First-principles data

formula & symmetry & method & computed E_gap [eV] \\
\hline
InPO₃ & #114 & HSE & 2.89 \\
VWO₄ & #33 & HSE & 0.39 \\
Y₇C₂NI₁₂ & #2 & HSE & 1.68 \\
ZnS2O6Cl2 & P-3 & HSE & 6.14 \\
Cs3Ca2CdCl9 & P-3m1 & HSE & 5.93 \\
BaSrTcO₄ & #107 & HSE & 2.85 \\
Li6GeI8 & Fm-3m & HSE & 3.31 \\
KNa3H4 & I4/mmm & HSE & 4.03 \\